## Al(CH3CH(CH2)CH3)(EtCp) adsorbed on Al/Ni-terminated NiAl(110)
rev-vdW-DF2 results
nearest surface Ni distance from adsorbate Al: 2.41 angstrom
shortest adsorbate-surface Al-Al bond length: 2.92 angstrom
nearest surface Al distance from adsorbate C: 2.53 angstrom
r_max(Al–C), adsorbate-internal bonds: 2.31 angstrom
longest C–C bond in the adsorbed species: 1.54 angstrom